Calculations on the tetragonal GaMnNi2(112) surface (space group I4/mmm, tetragonal) (GaMnNi2 termination above GaMnNi2) with DFT (r2SCAN) yield a γ_surf of 1.7 J m⁻².
Calculations on the tetragonal B4Co4Y(100) surface (space group P4_2/nmc, tetragonal) (B termination above half a plane of Co and YCo2B2) with DFT (r2SCAN) yield a γ_surf of 2.8 J m⁻².
Calculations on the monoclinic Al3N4Y(010) surface (space group Cm, monoclinic) (Al3N4Y termination above Al3N4Y) with DFT (r2SCAN) yield a γ_surf of 1.2 J m⁻².
With DFT (r2SCAN), we obtain for the cubic HPd(331) surface (space group Fm-3m, cubic) (half a plane of H termination above Pd) a γ_surf of 0.9 J m⁻².
With DFT (r2SCAN), we obtain for the orthorhombic GePd5Sc6(001) surface (space group Immm, orthorhombic) (Sc2Pd2 termination above Sc2PdGe) a γ_surf of 1.2 J m⁻².
With DFT (r2SCAN), we obtain for the CsCl-type HgHo(110) surface (HgHo termination above HgHo) a γ_surf of 1.0 J m⁻².
Calculations on the orthorhombic O4VY(112) surface (space group Cmcm, orthorhombic) (O termination above O) with DFT (r2SCAN) yield a γ_surf of 0.7 J m⁻².
With DFT (r2SCAN), we obtain for the Chevrel-phase Mo6S8Sr(01-12) surface (half a plane of S termination above Mo) a γ_surf of 0.6 J m⁻².
Calculations on the (010) surface of La2Mo3O12 (space group C2/c) (ending in 2 O over 4 O) with DFT (r2SCAN) yield a γ_surf of 0.5 J m⁻².
With DFT (r2SCAN), we obtain for a (110)-oriented surface of tolovkite (IrSSb) (space group P2_13, cubic) (S termination above Ir) a γ_surf of 1.6 J m⁻².
With DFT (r2SCAN), we obtain for the NaCl-type NNd(210) surface (half a plane of NNd termination above NNd) a γ_surf of 1.4 J m⁻².
Calculations on the orthorhombic OV(010) surface (space group Pmmn, orthorhombic) (OV termination above OV) with r²SCAN+U yield a γ_surf of 1.4 J m⁻².